Simulation summary

monoclinic RuMnBr5 in Cm by r2SCAN => mean atomic volume 28.6 Å^3/atom